Simulation summary

We ran DD-PBE0 on HSE06 geometries on an Al substitutional on Ti paired with a Mg substitutional on Ti (AlTi–MgTi) in rutile titania (P42/mnm) (charge 0, spin 1/2, about C1 symmetry, nucleus: O with 3 Ti at 1.92 to 2.03 Å, 2.98 Å from the atom with the most spin) (remark: a lower, rearranged state exists) and found that its isotropic ¹⁷O HFCC is -4.06 MHz, its A_dip(¹⁷O) (A∥ = A_iso + 2A_dip) is -6.26 MHz, its ¹⁷O quadrupole coupling constant is 1.63 MHz and its net unpaired spin inside the atomic Voronoi polyhedron is 0.036 electrons.
We ran r2SCAN on HSE06 geometries on a La substitutional on Zr paired with the H interstitial (La_Zr–H_i) in ordered Hf0.5Zr0.5O2 (Pc) (polar orthorhombic phase, Hf and Zr in alternate (001) planes, charge +1, spin 1/2, about C1 symmetry, nucleus: O with 1 O at 2.07 Å, 2 Hf at 2.19 to 2.34 Å and 2 Zr at 2.22 to 2.26 Å, 2.07 Å from the atom with the most spin) (remark: a lower, rearranged state exists; in a test radical the isotropic part was over 25% off the all-electron value) and found that its isotropic ¹⁷O HFCC is -88.3 MHz and its A_dip(¹⁷O) (A∥ = A_iso + 2A_dip) is -63.3 MHz.
We ran PBEsol on HSE06 geometries on a Ca substitutional on Hf paired with a Nb substitutional on Hf (CaHf–NbHf) in monoclinic hafnium dioxide (P21/c) (charge 0, spin 1/2, about C1 symmetry, nucleus: O with 3 Hf at 2.04 to 2.19 Å, 2.79 Å from the atom with the most spin) (remark: this charge is never the stable one) and found that its isotropic ¹⁷O HFCC is -5.26 MHz, its A_dip(¹⁷O) (A∥ = A_iso + 2A_dip) is -10.3 MHz and its net unpaired spin inside the atomic Voronoi polyhedron is 0.065 electrons.
When a Mg substitutional on Al (MgAl) in θ-aluminium oxide (C2/m) (charge 0, spin 1/2, on the Al site with 6 O at a mean 1.93 Å, about C1 symmetry, nucleus: O with 3 Al at 1.77 to 1.87 Å, 2.64 Å from the atom with the most spin) is calculated with HSE (remark: HSE06, which gave the structure, may spread the hole too far), the isotropic ¹⁷O HFCC is -9.44 MHz, the A_dip(¹⁷O) (A∥ = A_iso + 2A_dip) is -9.30 MHz, the ¹⁷O quadrupole coupling constant is 3.82 MHz, the asymmetry parameter η is 0.39, the net unpaired spin inside the atomic Voronoi polyhedron is 0.051 electrons and the net s-electron spin within the atom's projector augmented-wave sphere is 0.002 electrons.
We ran PBEsol on HSE06 geometries on Ag on Si's site in α-quartz SiO2 (P3221) (charge +1, spin 1, about C1 symmetry, nucleus: O with 2 Si at 1.60 to 1.62 Å, 5.35 Å from the atom with the most spin) (remark: a lower, rearranged state exists; may be spin-contaminated) and found that its isotropic ¹⁷O HFCC is 0.01 MHz, its A_dip(¹⁷O) (A∥ = A_iso + 2A_dip) is -4.67 MHz, its ¹⁷O quadrupole coupling constant is -4.93 MHz and its net unpaired spin inside the atomic Voronoi polyhedron is 0.061 electrons.
We ran PBEsol on HSE06 geometries on a Ga substitutional on Mg paired with a Ga substitutional on Mg (GaMg–GaMg) in rocksalt magnesia (charge +1, spin 1/2, about C2v symmetry, nucleus: O with 1 Ga at 2.04 Å and 5 Mg at 2.11 to 2.19 Å, 4.74 Å from the atom with the most spin, mean of 2 alike) (remark: this charge is never the stable one) and found that its isotropic ¹⁷O HFCC is -18.7 MHz, its A_dip(¹⁷O) (A∥ = A_iso + 2A_dip) is -0.60 MHz, its ¹⁷O quadrupole coupling constant is -2.46 MHz and its net unpaired spin inside the atomic Voronoi polyhedron is 0.006 electrons.
We ran r2SCAN on HSE06 geometries on a Co substitutional on Ga (CoGa) in monoclinic InGaZnO4 (IGZO) (P2/m) (Ga and Zn ordered in rows, charge -1, spin 3/2, about Cs symmetry, nucleus: O with 1 Ga at 1.85 Å, 2 Zn at 1.96 Å and 1 Co at 2.26 Å, 2.26 Å from the atom with the most spin) (remark: in a test radical the isotropic part was over 25% off the all-electron value) and found that its isotropic ¹⁷O HFCC is -9.48 MHz and its A_dip(¹⁷O) (A∥ = A_iso + 2A_dip) is -2.84 MHz.
When a Cu substitutional on Ge (CuGe) in rutile germanium oxide (P42/mnm) (charge +1, spin 2, about C2v symmetry, nucleus: O with 3 Ge at 1.87 to 1.90 Å, 4.34 Å from the atom with the most spin, mean of 2 alike) is calculated with DD-PBE0 on HSE06 geometries, the isotropic ¹⁷O HFCC is -1.64 MHz, the A_dip(¹⁷O) (A∥ = A_iso + 2A_dip) is -0.84 MHz, the ¹⁷O quadrupole coupling constant is 8.14 MHz and the net unpaired spin inside the atomic Voronoi polyhedron is 0.017 electrons.
We ran HSE on Cl on O's site next to Ge on Zr's site in monoclinic ZrO2 (P21/c) (charge 0, spin 1/2, on the O site with 3 Zr at a mean 2.09 Å, about C1 symmetry, nucleus: O with 3 Zr at 2.13 to 2.28 Å and 1 Ge at 2.16 Å, 2.16 Å from the atom with the most spin) (remark: this charge is never the stable one) and found that its isotropic ¹⁷O HFCC is -104 MHz, its A_dip(¹⁷O) (A∥ = A_iso + 2A_dip) is -15.1 MHz, its ¹⁷O quadrupole coupling constant is -2.10 MHz, its asymmetry parameter η is 0.40, its net unpaired spin inside the atomic Voronoi polyhedron is 0.106 electrons and its net s-electron spin within the atom's projector augmented-wave sphere is 0.012 electrons.
We ran DD-PBE0 on HSE06 geometries on Hf on Y's site next to Zr on Y's site in cubic Y2O3 (Ia-3) (charge +1, spin 1/2, on the Y site with 6 O at a mean 2.28 Å and the Y site with 6 O at a mean 2.28 Å, about C1 symmetry, nucleus: O with 1 Zr at 2.26 Å and 3 Y at 2.28 to 2.36 Å, 2.26 Å from the atom with the most spin) and found that its isotropic ¹⁷O HFCC is -13.0 MHz, its A_dip(¹⁷O) (A∥ = A_iso + 2A_dip) is -1.49 MHz, its ¹⁷O quadrupole coupling constant is -1.63 MHz and its net unpaired spin inside the atomic Voronoi polyhedron is 0.013 electrons.
We ran r2SCAN on HSE06 geometries on Cu on Zn's site next to S on O's site in wurtzite ZnO (P63mc) (charge 0, spin 1/2, about Cs symmetry, nucleus: O with 1 Cu at 1.91 Å and 3 Zn at 1.96 to 1.98 Å, 1.91 Å from the atom with the most spin, mean of 2 alike) (remark: in a test radical the isotropic part was over 25% off the all-electron value) and found that its isotropic ¹⁷O HFCC is -25.1 MHz and its A_dip(¹⁷O) (A∥ = A_iso + 2A_dip) is -15.2 MHz.
We ran PBEsol on HSE06 geometries on a La substitutional on Zr paired with an O vacancy defect (LaZr–VO) in zircon (ZrSiO4) (charge 0, spin 1/2, about Cs symmetry, nucleus: O with 1 Si at 1.63 Å and 2 Zr at 2.13 to 2.34 Å, 3.3 Å from the atom with the most spin, mean of 2 alike) (remark: this charge is never the stable one) and found that its isotropic ¹⁷O HFCC is -3.46 MHz, its A_dip(¹⁷O) (A∥ = A_iso + 2A_dip) is -1.82 MHz and its net unpaired spin inside the atomic Voronoi polyhedron is 0.022 electrons.
We ran HSE on a B substitutional on Si paired with a P substitutional on Si (BSi–PSi) in zircon-type hafnium orthosilicate (charge -1, spin 1/2, about C1 symmetry, nucleus: O with 1 P at 1.68 Å and 2 Hf at 2.11 to 2.18 Å, 1.68 Å from the atom with the most spin) (remark: this charge is never the stable one) and found that its isotropic ¹⁷O HFCC is -150 MHz, its A_dip(¹⁷O) (A∥ = A_iso + 2A_dip) is -27.4 MHz, its ¹⁷O quadrupole coupling constant is -4.13 MHz, its asymmetry parameter η is 0.57, its net unpaired spin inside the atomic Voronoi polyhedron is 0.172 electrons and its net s-electron spin within the atom's projector augmented-wave sphere is 0.017 electrons.
When a Li substitutional on Ga paired with a Si substitutional on Ga (LiGa–SiGa) in beta-gallia (C2/m) (charge +1, spin 1, on the Ga site with 4 O at a mean 1.84 Å and the Ga site with 4 O at a mean 1.84 Å, about C1 symmetry, nucleus: O with 1 Li at 1.97 Å and 2 Ga at 2.00 to 2.03 Å, with the most spin) is calculated with r2SCAN on HSE06 geometries (remark: in a test radical the isotropic part was over 25% off the all-electron value), the isotropic ¹⁷O HFCC is -50.9 MHz and the A_dip(¹⁷O) (A∥ = A_iso + 2A_dip) is -63.9 MHz.
When an Os substitutional on Sn (OsSn) in cassiterite (stannic oxide) (charge +1, spin 3/2, about D2h symmetry, nucleus: O with 1 Os at 1.98 Å and 2 Sn at 2.12 Å, 1.98 Å from the atom with the most spin, mean of 2 alike) is calculated with HSE, the isotropic ¹⁷O HFCC is -1.28 MHz, the A_dip(¹⁷O) (A∥ = A_iso + 2A_dip) is -3.81 MHz, the ¹⁷O quadrupole coupling constant is 6.41 MHz, the asymmetry parameter η is 0.53, the net unpaired spin inside the atomic Voronoi polyhedron is 0.107 electrons and the net s-electron spin within the atom's projector augmented-wave sphere is 0.001 electrons.
We ran DD-PBE0 on HSE06 geometries on a B substitutional on Si paired with O on the N site (BSi–ON) in sinoite (disilicon dinitride oxide) (charge -1, spin 1/2, about C1 symmetry, nucleus: O with 2 Si at 1.62 to 1.63 Å, part of the defect, 2.8 Å from the atom with the most spin) (remark: this charge is never the stable one) and found that its isotropic ¹⁷O HFCC is 0.34 MHz, its A_dip(¹⁷O) (A∥ = A_iso + 2A_dip) is -0.23 MHz, its ¹⁷O quadrupole coupling constant is -5.23 MHz and its net unpaired spin inside the atomic Voronoi polyhedron is 0.002 electrons.